{"formula": "NbVWSi6", "sg": "Fmm2", "xc": "optB88-vdW", "density of states within about 0.2 eV of the Fermi level [states/eV per atom]": 0.322}
{"formula": "SnC6Si", "sg": "P3m1", "xc": "HSEsol", "density of states within about 0.2 eV of the Fermi level [states/eV per atom]": 0.123}
{"formula": "NbWSe2Te2", "sg": "P3m1", "xc": "r2SCAN+rVV10", "density of states within about 0.2 eV of the Fermi level [states/eV per atom]": 0.521}
{"formula": "Ba2ZnCd", "sg": "Fm-3m", "xc": "HSE12+SOC", "density of states within about 0.2 eV of the Fermi level [states/eV per atom]": 0.603, "mean Fermi velocity [10⁵ m/s]": 5.711}
{"formula": "PtCu", "sg": "Pm-3m", "xc": "SCAN", "density of states within about 0.2 eV of the Fermi level [states/eV per atom]": 1.197, "mean Fermi velocity [10⁵ m/s]": 3.182}
{"formula": "Al5P3BiSb", "sg": "R3m", "xc": "r²SCAN", "density of states within about 0.2 eV of the Fermi level [states/eV per atom]": 0.048}
{"formula": "Nb2Ru3In", "sg": "P4/mmm", "xc": "LDA", "density of states within about 0.2 eV of the Fermi level [states/eV per atom]": 0.850}
{"formula": "WMoIrAl", "sg": "F-43m", "xc": "r²SCAN", "density of states within about 0.2 eV of the Fermi level [states/eV per atom]": 0.229, "mean Fermi velocity [10⁵ m/s]": 4.545}
{"formula": "Ta6O", "sg": "C2/m", "case": "biaxially strained by -1.2% in the (001) plane", "xc": "r²SCAN", "density of states within about 0.2 eV of the Fermi level [states/eV per atom]": 0.487, "energy relative to the unstrained cell [meV/atom]": 5.041, "mean in-plane stress, positive in tension [GPa]": -4.213}
{"formula": "RhPtAl2", "sg": "Cmmm", "xc": "HSE06", "density of states within about 0.2 eV of the Fermi level [states/eV per atom]": 0.237, "mean Fermi velocity [10⁵ m/s]": 9.448}
{"formula": "BaCaHg2Al2", "sg": "P-3m1", "xc": "r²SCAN", "density of states within about 0.2 eV of the Fermi level [states/eV per atom]": 0.368}
{"formula": "Ag2Sb", "sg": "Fm-3m", "xc": "r2SCAN+D3(BJ)-ATM", "density of states within about 0.2 eV of the Fermi level [states/eV per atom]": 0.379, "mean Fermi velocity [10⁵ m/s]": 9.250}
{"formula": "MgPd5", "sg": "Cmmm", "case": "at 1.5 GPa", "xc": "LDA", "density of states within about 0.2 eV of the Fermi level [states/eV per atom]": 0.995}
{"formula": "Ta4Nb", "sg": "R-3m", "xc": "WC", "density of states within about 0.2 eV of the Fermi level [states/eV per atom]": 1.341}
{"formula": "TaV2SiC4", "sg": "P3m1", "case": "external pressure of 4.5 GPa", "xc": "HSE06", "density of states within about 0.2 eV of the Fermi level [states/eV per atom]": 0.167}
{"formula": "AuTeH", "sg": "P-1", "xc": "rev-vdW-DF2", "density of states within about 0.2 eV of the Fermi level [states/eV per atom]": 0.105}